First-principles data

According to PBEsol, a rhombohedral Sr2AuAl(11-20) slab in R3m (9.0-Å-thick slab) has a surface energy of 0.7 J/m². According to r²SCAN50, monoclinic Sr6Co2C6P5N in Pm has a volume of 22 Å³ per atom. According to r²SCAN+D3(BJ)+SOC, S at the Sb position (site 5 of 5) in triclinic In7P2Sb5 in P1 (substituted fraction x = 1/10) has a calculated gap between filled and empty levels of 0.000 eV. According to PBEsol, monoclinic SnSeO5 in C2/c has a volume of 14 Å³ per atom.